[HSE06] c-BN, vacancy–silicon complex (V(N)–Si(B)), charge 0, spin 1, about C3v symmetry, nucleus: N with 3 B at 1.55 to 1.57 Å and 1 Si at 1.85 Å, 1.85 Å from the atom with the most spin, mean of 3 alike: p-orbital spin population in the atom's PAW sphere = 0.023 electrons